Computed values

GGA-PBEsol predicts that rutile TiO2 with 1 Pb for Ti and 2 interstitial H in 16 formula units (lowest arrangement found, stress-free, space group P1, the ideal rutile cell's axes a ≤ b) (remark: the same calculation in PBEsol on the r2SCAN+rVV10 structure missed its lab check; the rutile cell can't hold a distortion that may lower it; the gap is narrow, which makes responses unsure) has an ε∞ along a of 7.21, an optical dielectric constant along the b axis of 7.28 and an ε∞ (E ∥ c) of 8.22.
HSE predicts that Zn_i near the a-HfO2/a-In3GaZn2O8 interface (3.9 Å into the amorphous HfO2 from interface 2, bonded to 5 O at charge +2) (remark: one site in one model; shallow levels aren't counted) has a lowest-formation-energy charge state across the whole amorphous In3GaZn2O8 band gap of 2 e.
r²SCAN gives an O atom (bonded to 2 In and 1 Ga; 3.93 Å from the defect) at interstitial H (charge +1; as a hydroxyl; nearest metals Ga at 2.4 Å, In at 2.6 Å, Ga at 3.1 Å, Ga at 3.2 Å and In at 3.2 Å) in a-InGaO (In:Ga = 1:2) (remark: such values missed their lab check; a learned potential made the glass; includes a lasting rearrangement of the glass) an electric quadrupole coupling constant C_Q of the O-17 nucleus of 6.77 MHz and an electric-field-gradient (EFG) asymmetry η of 0.11.
PBEsol on r2SCAN geometries gives Pt impurity in tungsten mononitride [Pm-3m, no. 221] (element-rich limits at μi = μi(pure element) or where a vacancy formation energy reaches zero, other compounds neglected) (remark: not checked against measurements) an equilibrium interstitial diffusion activation energy Q in the W-rich limit, measured from its lowest-energy site of 4.82 eV and an equilibrium interstitial diffusion activation energy Q in the N-rich limit, measured from its lowest-energy site of 5.92 eV.
r2SCAN ΔSCF gives a hydroxyl's O at interstitial H (charge +1) in amorphous oxide with a metal composition of In:Ga:Zn = 1:2:1 (remark: a learned potential made the glass; some sites include a lasting rearrangement of the glass) a 1σ of the O 1s CLS (N = 32 sites) of 0.43 eV.
PBEsol ΔSCF on r2SCAN+rVV10 geometries predicts that a surface Ir atom (bonded to H and 9 Ir, and to C of the adsorbate; 0.3 Å above the adsorbate-free surface's top heavy atom) beside the adsorbed product of the step C5H5* → C5H4* + H* (earlier: Cp is adsorbed alone) on pristine Ir(111) (0.98 nm⁻² coverage) (remark: its lab check passed, but had no case like this; the product may have lower forms) has an Ir 4f7/2 core-level binding energy (CLBE, Fermi-level reference, aligned to one measured peak) of 60.58 eV and an Ir 4f7/2 core-level shift with respect to the substrate line of -0.23 eV.
r2SCAN+rVV10 gives a shorted capacitor of polar (Pca21) HfO2 (001) between Mo(110) electrodes (8 cation planes thick, bcc Mo strained to fit the film, abrupt single-domain model, polarization counted from cubic fluorite, with 1 O added for each outermost cation at its top interface, polarized away from the top interface, planes counted from the interface that the polarization points away from) (remark: not checked against measurements) a layer-resolved density of states at EF for cation layer 7 of 0.0064 per eV per cation and a layer-resolved density of states at EF for cation layer 8 of 0.15 per eV per cation.
HISS gives a gallium dangling bond back-bonded to three N atoms with an F atom added, near the interface of Si3N4 on GaN(1-100) (z = 0.6 Å into GaN, with z = 0 at interface 1) (remark: one site in one model; the site was built around H, so may be tight; a lower structure may be missing; the passivant also bonds to other atoms; not checked against measurements) an energy released on binding a free F atom, with the defect in charge state 0 both before and after of 5.20 eV, a binding energy relative to an isolated F atom with the Fermi level at midgap of GaN (positive = bound) of 3.76 eV and a F binding energy Eb (free-atom reference, positive if bound, EF at the GaN CBM) of 5.20 eV.
HSE06 on r2SCAN+rVV10 geometries gives the polar Pca2₁ phase of HfO2 with 12.5 cat.% Y and compensating vacancies on 3.12% of O sites ((111) film, 0% biaxial strain, Hf28Y4O62 SQS cell, homogeneous polarization switching with polar and spacer layers interchanged) a theoretical bandgap (at the transition state) of 5.50 eV.
rev-vdW-DF2 predicts that an interstitial F atom in the subsurface layers of the Al/Ir-terminated IrAl(110) slab (most favorable subsurface site in the top 2.15 Å for the most weakly adsorbed atom at a coverage of 5.9 F atoms per nm² (3 per supercell), the rest left on the surface) (remark: a whole plane shifted sideways, so it may depend on the slab's size) has a smallest of the three fluorine vibration frequencies in the rigid-lattice approximation of 317 cm⁻¹, a frequency ν of the second stiffest of the three localized F modes with the host held fixed of 350 cm⁻¹ and a highest of the three vibrational frequencies of F (host atoms fixed) of 392 cm⁻¹.
r2SCAN+rVV10 gives the removal of one surface atom as SiBr4(g) on reconstructed C54 TiSi2(001) slab with 7.7 Br per nm² adsorbed (A = 1.57 nm² per surface cell) (remark: not checked against measurements; a rebuilt layer, which a real surface needn't reach; an upper bound; r2SCAN+rVV10's magnetism here may be an artefact) an E_removal (easiest site found, any ligands from the surface) of 2.32 eV.
r²SCAN predicts that O_i defect in amorphous In-Ga-Zn oxide, cation ratio In:Ga:Zn = 2:1:3 (at a site where it rests at charge 0 as a peroxide ion, with O bonded to Zn at 2.01 Å, Ga at 2.13 Å, Zn at 2.39 Å, and O bonded to Zn at 1.98 Å, Zn at 2.09 Å, In at 2.50 Å, Fermi level at the conduction band minimum, against ½O2) (remark: a learned potential made the glass; not checked against measurements, and a related check on crystals missed; one site in one model) has a formation energy of the defect in the 0 charge state of 0.41 eV.